CaZnGe [No. 187], (10-11) surface plane, Ca termination above half a layer of Zn and 2 Ge by r2SCAN => workfunction 2.77 eV
YCoAl2 [No. 63], (100) surface plane, YCoAl2 termination above YCoAl2 by r2SCAN => workfunction 4.12 eV
D022 TiAl3 [No. 139], (001) surface plane, TiAl termination above 2 Al by r2SCAN => workfunction 4.27 eV
MoCo3Al2 [No. 123], (001) surface plane, half a layer of Al termination above Co by r2SCAN => workfunction 4.32 eV
PdGa [No. 198], (100) surface plane, PdGa termination above PdGa by r2SCAN => workfunction 4.46 eV
La5YP6 [C2/m], (131) surface, ending in La5YP6 over La5YP6 by r²SCAN+rVV10 => workfunction 3.84 eV
YbSb2S4 [No. 62], (100) surface plane, S termination above YbS and Sb by r2SCAN => workfunction 5.39 eV
CaNiZnSi2 [I-4m2], (101) surface, ending in half a plane of Ca over Zn by r2SCAN => workfunction 2.60 eV